Calculated properties

| Compound | Symmetry | Method | Result |
|---|---|---|---|
| Ga₃La₂Pd₄Zn | P4̄m2, no. 115 | r2SCAN | quadrupole coupling size (Zn) 9.50 MHz; highest NQR line (Zn) 2.85 MHz |
| Cs₂K₂O₄Ti | I4̄2m, no. 121 | r²SCAN+rVV10 | quadrupole coupling size (K) 10.2 MHz; highest NQR line (K) 5.10 MHz; field gradient Vzz (Ti) 0.165 ×10²¹ V/m²; field gradient's asymmetry (Ti) 0.00; quadrupole coupling size (Ti) 0.987 MHz; highest NQR line (Ti) 0.211 MHz |
| InIrMg | Fddd, no. 70 | r2SCAN | quadrupole coupling size (In) 467 MHz; highest NQR line (In) 73.5 MHz |
| In₄Ir₄Sr₃ | I4̄3m, no. 217 | r2SCAN | quadrupole coupling size (In) 400 MHz; highest NQR line (In) 66.7 MHz |